At the HSE06 hybrid DFT level, TiPd (No. 123) shows a mean density of states in a window of roughly ±0.4 eV centred on EF of 0.907 states/eV per atom.
According to r2SCAN meta-GGA, Ru substituting for Si in ZrNi2Si2 (I4/mmm) (1 in 10) has a mean density of states in a window of roughly ±0.4 eV centred on EF of 0.580 states/eV per atom.
At the r²SCAN+SOC level, neutral Ti on the W site in HfWTi3C5 (No. 160) (calculated in a cell of 40 atoms) shows a mean density of states in a window of roughly ±0.4 eV centred on EF of 0.218 states/eV per atom.
At the HSE06 hybrid DFT level, Ti2VMo2 (No. 166) shows a mean density of states in a window of roughly ±0.4 eV centred on EF of 0.874 states/eV per atom.
According to DFT (PBEsol), a neutral Al-on-Pd antisite (4-fold site) in La2Pd3CuAl4 (P-4m2) (30-atom cell) has a mean density of states in a window of roughly ±0.4 eV centred on EF of 0.676 states/eV per atom.
At the rVV10 level, Cd replacing Ga in UGa3 (No. 221) (substitution level 1/24) shows a mean density of states in a window of roughly ±0.4 eV centred on EF of 1.021 states/eV per atom and a total magnetic moment per cell of 0.000 Bohr magnetons.
At the optB88-vdW level, ZrAl8B18 (No. 12) (near configuration) shows a mean density of states in a window of roughly ±0.4 eV centred on EF of 0.138 states/eV per atom.
According to DFT-LDA, Ca2Ir4NiP3 (No. 115) has a mean density of states in a window of roughly ±0.4 eV centred on EF of 0.555 states/eV per atom.